Computed values

SCAN run on ordered Ba₀.₂₅Ca₀.₇₅Si₂ (R32, no. 155) (remark: doubtful: it includes the strain energy of another functional's geometry) finished: formation enthalpy = -0.34 eV atom⁻¹
HSE06 run on Al₃MoRu₄ (P4/mmm, no. 123) (remark: doubtful: it includes the strain energy of another functional's geometry) finished: formation enthalpy = -0.77 eV atom⁻¹
vdW-DF3-opt1 run on Ru₃TaTi₂ (P4/mmm, no. 123) finished: formation enthalpy = -0.63 eV atom⁻¹
LDA run on AlInMgO₄ (Imma, no. 74) (remark: doubtful: it includes the strain energy of another functional's geometry) finished: formation enthalpy = -2.61 eV atom⁻¹